bare NiSi(010), in the setting Pnma, whose b is the shortest axis, C atom (bonded to 3 H and N; one of 2 alike) of intact adsorbed HNMe2, coverage 0.89 per nm²; PBEsol ΔSCF on r²SCAN+rVV10 geometries (remark: not checked against measurements; the thin slab distorts; the surface is metastable, as it has a lower form); core-level C 1s binding-energy shift (relative to C bonded to 3 H and N in gaseous HNMe2, after adding the adsorbate-free surface's work function): -0.44 eV
reaction Sc(MeCp)2* → Sc(MeCp)* + (MeCp)* on Al/Sc-terminated Al3Sc(111); harmonic transition-state theory on optB88-vdW//rev-vdW-DF2 (remark: the same calculation in rev-vdW-DF2 missed its lab check on barriers; DFT didn't follow the whole path); log10 of the forward rate constant in s⁻¹ (200 °C): 7.5; log10 of the forward rate constant in s⁻¹ (300 °C): 8.5; log10 of the forward rate constant in s⁻¹ (400 °C): 9.2; log10 of the backward rate constant in s⁻¹ (300 °C, per site at unit coverages): 7.4